- Ge3Sb4O12 in I-43d: DFT (r2SCAN) (remark: with most of the surface rearranged) Wulff-averaged surface energy 0.68 J/m^2, Wulff area ratio A_{hkl}/A_total for the dominant form 100 %, flatness of the crystal's equilibrium form 1, degree of elongation of the equilibrium particle shape 1, ECS sphericity 0.90, formation energy ΔE_f for a 5 nm crystallite -1.506 eV/atom